perovskite SrTiO3:Mg,Nb (1 Mg_Ti + 2 Nb_Ti per 8 f.u.), stress-free P1 structure, lowest-energy arrangement identified by DFT-PBEsol (remark: not checked against measurements; its symmetry isn't settled) -> frequency of the lowest optical mode at Γ in the 40-atom cell without LO-TO splitting 27 1/cm, max. optical phonon freq. at Γ (40-atom cell, no NAC) 826 1/cm
Sn-substituted perovskite BaTiO3 (2 Sn on Ti sites per 8 formula units), one special quasirandom structure, stress-free, monoclinic Cm by DFT-PBEsol (remark: not checked against measurements) -> frequency of the lowest optical mode at Γ in the 40-atom cell without LO-TO splitting 93 1/cm, max. optical phonon freq. at Γ (40-atom cell, no NAC) 769 1/cm
Zr-substituted perovskite SrTiO3 (1 Zr on Ti sites per 4 formula units), P4 phase, epitaxially strained in the (001) plane to match LaNiO3 by DFT-PBEsol (remark: not checked against measurements; for one orientation of the dopants) -> frequency of the lowest optical mode at Γ in the 20-atom cell without LO-TO splitting 100 1/cm, max. optical phonon freq. at Γ (20-atom cell, no NAC) 850 1/cm
rutile-phase TiO2 doped substitutionally with 1 Al in place of Ti and interstitially with 1 Li per 8 formula units, stress-free P1 structure, lowest-energy arrangement identified by DFT-PBEsol (remark: not checked against measurements) -> frequency of the lowest optical mode at Γ in the 25-atom cell without LO-TO splitting 68 1/cm, max. optical phonon freq. at Γ (25-atom cell, no NAC) 805 1/cm
Sr3Ti2O7 member of the Ruddlesden-Popper homologous series, (001) film clamped to the lattice of SrMoO3, space group Cmc21 by DFT-PBEsol (remark: not checked against measurements; functionals give different space groups) -> frequency of the lowest optical mode at Γ in the 24-atom cell without LO-TO splitting 48 1/cm, max. optical phonon freq. at Γ (24-atom cell, no NAC) 784 1/cm
perovskite SrTiO3 with 1 Zr for Ti in 4 formula units, (111) film at +2% biaxial strain, space group P1 by DFT-PBEsol (remark: not checked against measurements; for one orientation of the dopants) -> frequency of the lowest optical mode at Γ in the 20-atom cell without LO-TO splitting 36 1/cm, max. optical phonon freq. at Γ (20-atom cell, no NAC) 793 1/cm
Ruddlesden-Popper phase Sr4Ti3O10 with 2 La-for-Sr and 2 Al-for-Ti substitutions per 2 formula units, stress-free P1 structure, lowest-energy arrangement identified by DFT-PBEsol (remark: not checked against measurements) -> frequency of the lowest optical mode at Γ in the 34-atom cell without LO-TO splitting 39 1/cm, max. optical phonon freq. at Γ (34-atom cell, no NAC) 840 1/cm
(001) TiO2/ZrO2 SL (anatase), stacking: 1/1 cation planes, applied stress: none, space group: C2 by DFT-PBEsol (remark: not checked against measurements) -> frequency of the lowest optical mode at Γ in the 12-atom cell without LO-TO splitting 88 1/cm, max. optical phonon freq. at Γ (12-atom cell, no NAC) 819 1/cm
rutile-structured TiO2 with 2 aluminum substituted for titanium and 1 missing oxygen atom per 16 formula units, (001) film with in-plane lattice fixed to RuO2, most favorable arrangement found, space group Cm, No. 8 by DFT-PBEsol (remark: not checked against measurements; the rutile cell can't hold a distortion that may lower it) -> frequency of the lowest optical mode at Γ in the 47-atom cell without LO-TO splitting 20 1/cm, max. optical phonon freq. at Γ (47-atom cell, no NAC) 904 1/cm
TiO2 anatase, P41212 phase, epitaxially strained in the (001) plane to match SrRuO3 by DFT-PBEsol (remark: not checked against measurements) -> frequency of the lowest optical mode at Γ in the 24-atom cell without LO-TO splitting 58 1/cm, max. optical phonon freq. at Γ (24-atom cell, no NAC) 756 1/cm
TiO2 anatase, (101)-oriented film under +1% biaxial strain, space group C2/m by DFT-PBEsol (remark: not checked against measurements) -> frequency of the lowest optical mode at Γ in the 24-atom cell without LO-TO splitting 63 1/cm, max. optical phonon freq. at Γ (24-atom cell, no NAC) 798 1/cm
rutile TiO2 with 1 Sr for Ti and 2 F for O in 16 formula units, lowest arrangement found, stress-free, space group P1 by DFT-PBEsol (remark: not checked against measurements; the rutile cell can't hold a distortion that may lower it) -> frequency of the lowest optical mode at Γ in the 48-atom cell without LO-TO splitting 40 1/cm, max. optical phonon freq. at Γ (48-atom cell, no NAC) 840 1/cm
Sr3Ti2O7 member of the Ruddlesden-Popper homologous series, (001) film at +1% biaxial strain, space group Fmm2 by DFT-PBEsol (remark: not checked against measurements; its symmetry isn't settled) -> frequency of the lowest optical mode at Γ in the 24-atom cell without LO-TO splitting 23 1/cm, max. optical phonon freq. at Γ (24-atom cell, no NAC) 792 1/cm
rutile-structured TiO2 with 2 aluminum substituted for titanium and 1 missing oxygen atom per 8 formula units, lowest arrangement found, (101) film strained 50% of the way to the lattice of RuO2, space group P1 by DFT-PBEsol (remark: not checked against measurements) -> frequency of the lowest optical mode at Γ in the 23-atom cell without LO-TO splitting 92 1/cm, max. optical phonon freq. at Γ (23-atom cell, no NAC) 853 1/cm